1. FePt2Ni2 in R3m: PBEsol+DMFT largest lasting moment of a d shell in the paramagnet 2.637 μB, largest instantaneous moment of a d shell 2.847 μB
2. CuInCr4S8 in F-43m, P at the S position (PS) (next to 3 Cr and 1 In), 1 of 16 replaced: PBEsol+DMFT largest lasting moment of a d shell in the paramagnet 3.134 μB, largest instantaneous moment of a d shell 3.361 μB
3. La2MnPd3Sb4 in C222, Sn at the Sb position (SnSb) (site 2 of 3), 1 of 12 replaced: PBEsol+DMFT (remark: not the ground state) largest lasting moment of a d shell in the paramagnet 3.514 μB, largest instantaneous moment of a d shell 3.650 μB
4. MoIr3 in P63/mmc, Co substituting for Mo, 16.7% Co: PBEsol+DMFT largest lasting moment of a d shell in the paramagnet 1.235 μB, largest instantaneous moment of a d shell 1.760 μB
5. CoTi2S4 in C2/m: PBEsol+DMFT largest lasting moment of a d shell in the paramagnet 0.626 μB, largest instantaneous moment of a d shell 1.535 μB, mass enhancement of the quasiparticles 1.753
6. V6AlGe in Pm-3, neutral Ge vacancy, 32-atom cell: PBEsol+DMFT largest lasting moment of a d shell in the paramagnet 0.477 μB, largest instantaneous moment of a d shell 1.954 μB
7. CaNb6Sn6 in P6/mmm, Ga substituting for Sn (site 1 of 3), 1 in 12: PBEsol+DMFT largest lasting moment of a d shell in the paramagnet 0.111 μB, largest instantaneous moment of a d shell 1.745 μB
8. Cr2InCl6 (11-20) in P-31m, 9.3 Å thick layer: PBEsol+DMFT largest lasting moment of a d shell in the paramagnet 3.825 μB, largest instantaneous moment of a d shell 3.908 μB
9. B1 chromium nitride, Hf at the Cr position (HfCr), x_Hf = 12.5%: PBEsol+DMFT (remark: not the ground state) largest lasting moment of a d shell in the paramagnet 2.734 μB, largest instantaneous moment of a d shell 2.988 μB
10. VCrMnSi in F-43m: PBEsol+DMFT largest lasting moment of a d shell in the paramagnet 0.729 μB, largest instantaneous moment of a d shell 2.066 μB, mass enhancement of the quasiparticles 1.701
11. Y2RuNi (110) in P4/mmm, 4.7 Å thick layer: PBEsol+DMFT largest lasting moment of a d shell in the paramagnet 0.145 μB, largest instantaneous moment of a d shell 1.465 μB, mass enhancement of the quasiparticles 1.164
12. FeW7B4 in C2/m, close pair: PBEsol+DMFT largest lasting moment of a d shell in the paramagnet 1.005 μB, largest instantaneous moment of a d shell 2.040 μB